First-principles data

Within r²SCAN+rVV10, O/Cu(111) (single adatom) is found to have a d_min(adatom–Cu) at the lowest-energy adsorption site of 1.87 Å, a zad − z_top(clean) at the lowest-energy site of 1.16 Å, a Bader charge at the most stable site of -1.00 e, an adatom local spin magnetic moment, magnitude, by Hirshfeld analysis at the energetically most favorable site of 0.00 μB and a ΔE_hcp-fcc of 0.120 eV.